Simulation summary

Ti5Mo4Al (P4/mmm); vdW-DF (remark: doubtful: it includes the strain energy of another functional's geometry); enthalpy of formation -0.16 eV/atom
Ba3Zn (P4/mmm); r2SCAN+SOC; average DOS within approximately ±0.4 eV of the Fermi level 1.162 states/eV per atom
GeSiO3 (R-3); DFT (r2SCAN) (remark: without LO-TO splitting); maximum zone-center phonon frequency (no LO-TO splitting) 802 cm^-1
Cd2Ge (Fm-3m); DFT (r2SCAN); density 7.094 g cm⁻³; mean NN distance 2.828 angstrom; unit-cell parameter a 6.530 angstrom; average nearest-neighbor distance at the 4-coordinate Cd site 2.828 angstrom
Ba3Be3AsP2H3 (R3); SCAN+rVV10; mean atomic volume 17.6 Å^3/atom
RhPtAs (F-43m); hybrid DFT (HSE06); computed bandgap 0.00 eV
SrIrCuZn (R3m); hybrid DFT (HSE06); mean atomic volume 21.5 Å^3/atom
InVSe2 (P-6m2), +2.25% shear, axes [0001] and [1-100]; PBEsol+DMFT; largest screened d-shell local moment in the paramagnetic phase 0.397 μ_B; maximum equal-time d-shell moment 1.911 μ_B; QP mass enhancement 1.349
BeMn3O6 (R3); PBEsol+DMFT; computed bandgap 2.60 eV
Al4S4BrClI2 (P1); r2SCAN+D3(BJ); minimum optical phonon frequency ω_min at the Γ point (imaginary modes negative) 34.38 cm^-1
RhPtNiAl3 (P3m1), biaxially strained by -1.5% in the (0001) plane; DFT (r2SCAN); average DOS within approximately ±0.2 eV of the Fermi level 0.489 states/eV per atom; directionally averaged bare plasma frequency 6.329 eV; unscreened plasma energy in the basal plane 6.290 eV; Drude plasma frequency for light polarized along c 6.408 eV; ρ × λ (directional average) 8.785 10⁻¹⁶ Ω m²; ab-plane ρ × λ 8.968 10⁻¹⁶ Ω m²
Ge5HfN8 (R-3m); DFT (r2SCAN); direction-averaged hole mass mh (harmonic mean) 0.446 m0